{"compound": "(C2N4Cl2)(Cl2)", "space_group": "P-1, no. 2", "method": "rev-vdW-DF2", "density [g/cm³]": 1.95}
{"compound": "MgZn2-type UNi2", "experiment": "saturation moment per atom = 0.0433 μB (hexagonal Laves)", "method": "DFT (PBE)", "magnetic moment [μB/atom]": 0.49}
{"compound": "Nd3Pt3Bi4", "space_group": "I-43d, no. 220", "method": "r2SCAN meta-GGA", "volume [Å³/atom]": 25.9}
{"compound": "Sc2Fe3Co", "space_group": "R-3m, no. 166", "method": "r2SCAN meta-GGA", "lead of parallel spins with both orders on one structure [meV per magnetic atom]": 140.4, "change of the lead of parallel spins for each 1% more volume [meV per magnetic atom]": 0.36, "excess volume of parallel spins over the opposed order [%]": 0.32, "size of the moments with parallel spins over that in the opposed order": 1.15}
{"compound": "Ti6Fe2Zn", "space_group": "I4/mmm", "method": "r2SCAN+rVV10", "calculated band gap [eV]": 0.00}
{"compound": "W4CrGaB2", "space_group": "I4/mcm, no. 140", "system": "no spin", "method": "r2SCAN meta-GGA", "density [g/cm³]": 14.85, "cohesive energy [eV/atom]": 6.50, "states at Fermi level [per eV per atom]": 0.56}
{"compound": "Ba3LaAs3", "space_group": "R3c, no. 161", "method": "r2SCAN+rVV10", "volume [Å³/atom]": 33.0}
{"compound": "Li2NiPb", "space_group": "F-43m, no. 216", "method": "r2SCAN meta-GGA", "volume [Å³/atom]": 15.3}
{"compound": "MgPdCuIn", "space_group": "F-43m, no. 216", "method": "r2SCAN meta-GGA", "bulk modulus [GPa]": 108}
{"compound": "YbBi2", "space_group": "Cmcm", "method": "r2SCAN meta-GGA", "volume [Å³/atom]": 30.0}
{"compound": "Li2BaMg2Te4", "space_group": "P2/m, no. 10", "method": "HSEsol", "calculated least direct gap [eV]": 2.72, "density [g/cm³]": 3.92, "energy above competing phases [meV/atom]": 59}
{"compound": "LaRh", "space_group": "Cmcm, no. 63", "method": "r2SCAN meta-GGA", "shear modulus [GPa]": 19, "Young's modulus [GPa]": 54}